First-principles data

Q: What does BEEF-vdW on rev-vdW-DF2 geometries give for an ordered monolayer of the thiol C10H5F17S (R-SH → RS* + ½ H2, R = 1H,1H,2H,2H-perfluorodecyl) on clean Ni(111) (remark: this kind of calculation missed its lab check)?
A: The coverage Γ of lowest E per molecule (tested at 2.4, 2.75 and 3.21) is 2.75 molecules/nm².